Computed values

1. amorphous oxide with a metal composition of In:Ga:Zn = 1:1:4, In atom (neighbours O at 2.08, 2.10, 2.12, 2.16 and 2.36 Å; H at 2.41 Å; nearest metal Ga at 3.06 Å; 2.41 Å from the defect) at interstitial H (charge 0; as H on metal; nearest metals Zn at 1.8 Å, Zn at 2.0 Å, In at 2.4 Å, Zn at 2.6 Å and In at 3.0 Å): r2SCAN (remark: a learned potential made the glass; the structure isn't a minimum in HSE06; this form is never the stable one in HSE06) s-like net spin within the atom's PAW radius -0.002 electrons, atomic p spin population (PAW sphere) -0.001 electrons, local d spin magnetization in the PAW sphere 0.003 electrons
2. breaking of the Si-N bond by OH⁻(aq) in SiN_x modeled as the cluster Si(OH)₃-NHSiH₃, 3 additional explicit water molecules, 1 M etchant, associative mechanism: PBE0-D3(BJ)/SMD//B3LYP-D4 (remark: this method missed its lab check; the change with temperature is unreliable; ωB97M-V's Si-N barriers are far below those from measured etch rates) log10(k_Eyring/s⁻¹) per bond at 80 °C with 1 mol/L etchant 3.7